Computed values

HfVO4 (P-4m2) by r2SCAN (remark: doubtful: it includes the strain energy of another functional's geometry) => energy of formation -2.99 eV per atom
BiPd (Pm-3m) by SCAN => density of states within about 0.2 eV of the Fermi level 0.391 states/eV per atom, mean Fermi velocity 10.51 10⁵ m/s
Mg2GeCuO4 (R3m) by SevenNet-l3i5 (machine-learned potential) => volume 10.5 Å³ per atom
In2GaAlN4 (Pm) by LDA (remark: doubtful: it includes the strain energy of another functional's geometry) => energy of formation -0.77 eV per atom